{"formula": "intermediate of the gas-phase ligand exchange Ir(CH2CHCHCH2)Cp + AlH3 → IrH(CH2CHCHCH2) + AlH2Cp", "case": "S = 0, new bonds formed and old bonds not yet broken", "xc": "PBE0-D3(BJ)//ωB97X-D3(BJ)", "remark": "not checked against measurements", "ΔH(298 K) relative to separated reactants [kJ/mol]": -104.3}
{"formula": "Si(001)-(2×1):H with one P atom in the nearest like top-layer position not directly bonded to the reaction site, which is itself not part of the H coverage", "case": "reaction SiHCl3(g) → SiHCl2* + Cl* (dissociative adsorption) at the two atoms of one dimer (bare Si and bare Si), P without H, 2.36 nm² supercell", "xc": "transition-state theory on rev-vdW-DF2//r2SCAN+rVV10", "remark": "r2SCAN+rVV10 missed its lab check on barriers", "common logarithm of the rate constant in s⁻¹ for the adsorbed reactant to cross the barrier at 800 °C": 10.9, "common logarithm of the rate constant in s⁻¹ for the adsorbed reactant to cross the barrier at 1000 °C": 11.1}
{"formula": "beryllium interstitial in amorphous Ta36Si14N50", "case": "relaxation started from the biggest holes in the network, averaged over sites", "xc": "PBEsol on r2SCAN geometries", "remark": "the same calculation in r2SCAN missed its lab check; a learned potential made the glass; some hops end in hardly any well; the glass settled further at some sites; single hops understate the barrier to diffusion", "minimum single-hop barrier [eV]": 0.75, "E_sol(TS) of the lowest-barrier hop, ref. bulk Be [eV]": 0.09}
{"formula": "adsorbed WOCl2 on W(110)", "xc": "detailed balance with unit sticking on r2SCAN+rVV10//rev-vdW-DF2", "remark": "the same calculation in rev-vdW-DF2 missed its lab check on binding energies; may be bound too weakly, as this method favours another spin; some starts fell apart, so it may be short-lived", "log₁₀ of the desorption rate coefficient in s⁻¹ at 200 °C": -39.3, "log₁₀ of the desorption rate coefficient in s⁻¹ at 300 °C": -29.2, "log₁₀ of the desorption rate coefficient in s⁻¹ at 400 °C": -22.2}
{"formula": "amorphous In-Ga mixed oxide with a molar In-to-Ga ratio of 3:1", "case": "O atom (bonded to 4 In; 2.80 Å from the defect) at interstitial H (charge -1; as H on metal; nearest metals In at 1.8 Å, In at 2.2 Å, In at 2.5 Å, In at 3.0 Å and In at 3.1 Å)", "xc": "DFT-r2SCAN", "remark": "such values missed their lab check; a learned potential made the glass; usually not the lowest form at this charge", "C_Q (e²qQ/h) of ¹⁷O [MHz]": 4.45, "EFG asymmetry parameter η": 0.50}
{"formula": "polar orthorhombic ZrO2", "case": "gold at an interstitial site", "xc": "DFT-HSE06", "remark": "a lower state may be missing; the carriers may be the host's own; a charge may not be stable; a further charge may be stable; this method missed its lab check", "maximum stable charge state, q_max [e]": 4}
{"formula": "methylated amorphous SiO2 (a model of SiOCH), with 2.8 Si-CH3 and 1.4 OH per nm²", "case": "bis(ethylcyclopentadienyl)ruthenium adsorbed on a full inhibitor layer of methanesulfonic acid (bound by MeSO3H + OH* → CH3SO3* + H2O; 0.7 per nm²), 1.45 nm² cell", "xc": "transition-state theory on HSE06-D3(BJ)//r2SCAN+rVV10", "remark": "not checked against measurements; one patch of a glass that a learned potential made; the slab may have a lower form; with estimated vibrations", "activation energy for molecular desorption from the Arrhenius equation at 250 °C [eV]": 0.66, "log10 of the rate constant for non-dissociative desorption in s⁻¹ at 150 °C": 10.4, "log10 of the rate constant for non-dissociative desorption in s⁻¹ at 250 °C": 11.9, "log10 of the rate constant for non-dissociative desorption in s⁻¹ at 350 °C": 12.9}
{"formula": "amorphous Ga2O3", "case": "O atom (bonded to 4 Ga; 3.01 Å from the defect) at interstitial H (charge -1; as H on metal; nearest metals Ga at 1.5 Å, Ga at 2.7 Å, Ga at 2.9 Å, Ga at 3.1 Å and Ga at 3.4 Å)", "xc": "DFT-r2SCAN", "remark": "such values missed their lab check; a learned potential made the glass; usually not the lowest form at this charge", "C_Q (e²qQ/h) of ¹⁷O [MHz]": -1.93, "EFG asymmetry parameter η": 0.25}